Calculated properties

We ran a mean-field microkinetic model on RPBE//rev-vdW-DF2 (worse than guessing on published processes) on thermal ALD of Mo on Mo(110) from Mo(C6H6)2, then NH3 (doses: 10 Pa for 2 s then 100 Pa for 10 s, with 5 s purges) (remark: this model missed its lab check; the model has no sink for the precursor's carbon, so any that stays limits growth; no growth of Mo, with solid Mo2C favoured; that may be false, as this functional puts deposition too far uphill; the precursor alone deposits more if its residues can form a compound) and found that its net Mo gain per ALD cycle at a substrate temperature of 400 °C is 0.00 atoms/nm².